{"compound": "bare Ir(111)", "system": "F atom (bonded to C; one of 6 alike) of intact adsorbed hexafluorobutadiene, coverage 0.98 per nm²", "method": "RPBE ΔSCF on r²SCAN+rVV10 geometries", "remark": "its lab check passed, but had no case like this", "EB(F 1s) (EF = 0, calibrated to one experimental line) [eV]": 685.23}
{"compound": "clean Ru(0001)", "system": "reaction [C4H9S]* + RuCpEt(CO)2 → Et* + [C4H9S]Ru(C5H5)(CO)2 (RuCpEt(CO)2 = dicarbonyl(cyclopentadienyl)(ethyl)ruthenium) at a full inhibitor layer of butanethiol (bound by BuSH → C4H9S* + ½ H2; 5.7 per nm²), 1.57 nm² cell, gas at 10 Pa", "method": "transition-state theory on rev-vdW-DF2//r²SCAN+rVV10", "remark": "not checked against measurements; from a constrained structure, not a true saddle; with estimated vibrations", "common logarithm of the forward reaction rate coefficient (per second, from the adsorbed state) at 250 °C": -46.8}
{"compound": "an isolated pair of neutral Si atoms", "system": "lowest electronic state found, head-on collision, by centre-of-mass energy", "method": "scalar-relativistic MP2", "remark": "not checked against measurements", "internuclear separation at closest approach for E = 1000 eV [Å]": 0.392, "internuclear separation at closest approach for E = 3000 eV [Å]": 0.2386}
{"compound": "Sn-substituted anatase TiO2 (1 Sn on Ti sites per 8 formula units)", "system": "(101) film at 0% biaxial strain, space group P-42m", "method": "PBEsol", "remark": "not checked against measurements", "lowest zone-centre optical mode frequency (24-atom cell, LO–TO splitting neglected) [cm^-1]": 62, "frequency of the highest zone-center optical mode (24 atoms per cell, no LO/TO splitting) [cm^-1]": 804}
{"compound": "Mg-doped polar orthorhombic Hf0.5Zr0.5O2 (Pca2₁) with Mg on 3.12% of cation sites and charge-compensating vacancies on 1.56% of O sites", "system": "(111) film at +3% biaxial strain, one quasi-random Zr16Hf15MgO63 cell", "method": "r²SCAN+rVV10", "remark": "not checked against measurements", "unit-cell dimension a [Å]": 5.313, "lattice constant b [Å]": 5.106, "c-axis length [Å]": 5.116}
{"compound": "Gd-doped polar orthorhombic HfO2 (Pca2₁) with Gd on 6.25% of cation sites and charge-compensating vacancies on 1.56% of O sites", "system": "(001) film at +1% biaxial strain, one quasi-random Hf30Gd2O63 cell", "method": "r²SCAN+rVV10", "mean net Bader charge of Gd [e]": 2.20, "mean net Bader charge of Hf [e]": 2.73, "mean net Bader charge of O [e]": -1.37}
{"compound": "α-Al2O3", "space_group": "R-3c, no. 167", "system": "aluminum self-interstitial, charge 0, spin 1/2, about C3 symmetry, nucleus: O with 3 Al at 1.75 to 1.80 Å, 2.94 Å from the atom with the most spin, mean of 3 alike", "method": "DD-PBE0 on HSE06 geometries", "remark": "the state is in doubt; the sign means little, as η is near 1", "e²qQ/h for ¹⁷O [MHz]": -3.48}
{"compound": "zircon (ZrSiO4)", "system": "hydrogen interstitial neighboring a vacancy on the oxygen sublattice, in its lowest form at each charge", "method": "HSE06", "remark": "not checked against measurements", "formation energy relative to the unstrained crystal at -1.5% hydrostatic volume strain, charge -1, Fermi energy at the valence band edge [meV]": -32, "formation energy relative to the unstrained crystal at +1.5% hydrostatic volume strain, charge -1, Fermi energy at the valence band edge [meV]": 12, "change in defect formation energy at -2% biaxial strain in the (001) plane for charge state -1, with the Fermi level at the VBM [meV]": -211, "change in defect formation energy at +2% biaxial strain in the (001) plane for charge state -1, with the Fermi level at the VBM [meV]": 53, "strain-induced shift in formation energy for the lowest-energy defect orientation, uniaxial stress along [100], -1% strain, q = -1, EF = E_VBM [meV]": -94, "strain-induced shift in formation energy for the lowest-energy defect orientation, uniaxial stress along [100], +1% strain, q = -1, EF = E_VBM [meV]": -28}